First-principles data

According to r2SCAN+rVV10 with HSE06 band edges, As vacancy in CaAs in P-62m (site 4h at 1/3 2/3 0.22) has a number of unpaired electrons per defect of charge +1 of 0.00 and a number of unpaired electrons per defect of charge 0 of 1.
At the r2SCAN+rVV10 with HSE06 band edges level, vanadium replacing Sn in monoclinic Mg$_4$SnSe$_6$ in Cc shows a number of unpaired electrons per defect of charge +1 of 0.00, a number of unpaired electrons per defect of charge 0 of 1 and a number of unpaired electrons per defect of charge -1 of 2.
At the r2SCAN with HSE06 band edges level, N replacing O in rhombohedral SrZr$_4$(AsO$_4$)$_6$ in R$\bar{3}$ (crystallographic site 18f, atomic coordinates (0.01, 0.18, 0.09)) shows a number of unpaired electrons per defect of charge +1 of 2, a number of unpaired electrons per defect of charge 0 of 1 and a number of unpaired electrons per defect of charge -1 of 0.00.
At the r2SCAN with HSE06 band edges level, a B interstitial in orthorhombic calcium tetraborate in Pmn2$_1$ (remark: further charges may be stable) shows a number of unpaired electrons per defect of charge +3 of 0.00, a number of unpaired electrons per defect of charge +2 of 1 and a number of unpaired electrons per defect of charge +1 of 0.00.
At the r2SCAN with HSE06 band edges level, Ni replacing Nb in orthorhombic potassium triniobate in Cmcm (crystallographic site 8f, atomic coordinates (0, 0.37, 0.06)) (remark: further charges may be stable) shows a number of unpaired electrons per defect of charge +3 of 2, a number of unpaired electrons per defect of charge +2 of 1, a number of unpaired electrons per defect of charge 0 of 1, a number of unpaired electrons per defect of charge -1 of 4 and a number of unpaired electrons per defect of charge -2 of 3.
According to r2SCAN with HSE06 band edges, a missing Bi atom in orthorhombic Ca$_2$BiVO$_6$ in Cmc2$_1$ has a number of unpaired electrons per defect of charge +2 of 1, a number of unpaired electrons per defect of charge +1 of 0.00, a number of unpaired electrons per defect of charge 0 of 1, a number of unpaired electrons per defect of charge -1 of 0.00, a number of unpaired electrons per defect of charge -2 of 1 and a number of unpaired electrons per defect of charge -3 of 0.00.
According to r2SCAN with HSE06 band edges, Fe replacing Mg in beta-magnesium molybdate (site multiplicity 4, Wyckoff letter i, coordinates 0.2, 0, 0.36) has a number of unpaired electrons per defect of charge +2 of 4, a number of unpaired electrons per defect of charge +1 of 5, a number of unpaired electrons per defect of charge 0 of 4 and a number of unpaired electrons per defect of charge -1 of 3.
At the r2SCAN with HSE06 band edges level, Si replacing As in tetragonal MgAs$_4$ in P4$_1$2$_1$2 (site 8b, x/a = 0.07, y/b = 0.68, z/c = 0.8) shows a number of unpaired electrons per defect of charge +1 of 0.00, a number of unpaired electrons per defect of charge 0 of 1 and a number of unpaired electrons per defect of charge -1 of 0.00.
According to r2SCAN+rVV10 with HSE06 band edges, a missing Cd atom in hexagonal cadmium monosulfide in P6$_3$mc (on the 2b lattice site, (x, y, z) = (1/3, 2/3, 0.83)) (remark: further charges may be stable) has a number of unpaired electrons per defect of charge +2 of 0.00, a number of unpaired electrons per defect of charge -1 of 1 and a number of unpaired electrons per defect of charge -2 of 0.00.
At the r2SCAN with HSE06 band edges level, interstitial Sr in Sr3WO6 in R-3 (remark: further charges may be stable) shows a number of unpaired electrons per defect of charge +2 of 0.00 and a number of unpaired electrons per defect of charge +1 of 1.
According to r2SCAN with HSE06 band edges, Cu replacing Be in zinc-blende beryllium selenide in F$\bar{4}$3m (remark: further charges may be stable) has a number of unpaired electrons per defect of charge 0 of 1 and a number of unpaired electrons per defect of charge -1 of 0.00.
According to r2SCAN with HSE06 band edges, interstitial S in Sc2S3 in C2/m has a number of unpaired electrons per defect of charge +2 of 0.00, a number of unpaired electrons per defect of charge +1 of 1 and a number of unpaired electrons per defect of charge 0 of 0.00.